Mg2PH (R-3m, #166) by DFT (r2SCAN) => hole eff. mass (ab plane) 0.55 m_0
Na2SiO2(OH)2·4H2O (P-1) by r2SCAN+rVV10 => hole effective mass m_h* at 7° to the [1−1−1] axis 17 m_0, hole effective mass m_h* at 16° to the [111] axis 27 m_0
Ba2CeThN4 (P2/m, #10) by DFT (r2SCAN) => hole eff. mass (b direction) 0.60 m_0, hole effective mass m_h* at 12° to the [101] axis 0.71 m_0, hole effective mass m_h* at 10° to the [10−1] axis 1.2 m_0
Fr4HgSb2 (R-3m) by r2SCAN+rVV10 => hole eff. mass (ab plane) 1.1 m_0, c-axis hole mass m_h,c 1.2 m_0